First-principles data

single SiTe sheet adopting the SnS crystal structure, displacement rotated to the zigzag direction, cell fixed to the polar phase by r2SCAN (remark: not checked against measurements; the gap closes away from the polar form, so it's sensitive to the k-mesh; the gap closes, so it's sensitive to the k-mesh) -> total-energy difference E − E(polar) 150.46 meV per 4-atom cell
amorphous InGaZnO_x (In/Ga/Zn molar ratio 1/3/6), O atom (bonded to 1 Ga and 2 Zn at 1.85 to 1.91 Å), no defects, quench #6 by HSE06 on r²SCAN geometries (remark: such values missed their lab check; a learned potential made the glass) -> C_Q(¹⁷O) -3.32 MHz
4H-SiC in P63mc, Mg on Si's site next to interstitial H, on the quasi-cubic site of Si, net spin 2 μB at charge +1 and 1 μB at charge 0, in a metastable form at charge +1 by HISS (remark: the carrier moves to other atoms on the way, and a lower barrier may exist; such barriers missed their lab check, and real ones can be far lower) -> ΔEb for hole capture, q = 0 (classical, from potential energy curves along the configuration coordinate) 0.00 eV, nonradiative hole capture barrier in the Marcus approximation, charge state 0 before capture 0.00 eV
Cs single atom + V_Se(top) + V_Se(bottom), nearest pair, in free-standing 1T-HfSe₂ monolayer, at its adsorption site by r²SCAN+rVV10 (remark: the spin state depends on the k-mesh) -> m_Hirshfeld(Cs) 0.06 Bohr magnetons, total magnetization 3 Bohr magnetons